DFT results

PuO5Se (space group P21/m) was studied in HSE06 hybrid DFT, where its calculated minimum direct energy gap equals 3.02 eV.
Within HSE06 hybrid DFT, RhBiCa2O6 (space group P21/c) is found to have a calculated minimum direct energy gap of 1.47 eV, a calculated Eg^SOC of 1.46 eV and a calculated smallest direct gap including spin–orbit coupling (SOC) of 1.46 eV.